DFT results

Crystal & Symmetry & System & Functional & Remark & Formation energy [eV] \\
\hline
AuAg & R-3m & $\mathrm{O_{i}}^{0}$, 32-atom supercell, Ag-rich conditions & GGA-PBE & doubtful & 1.10 \\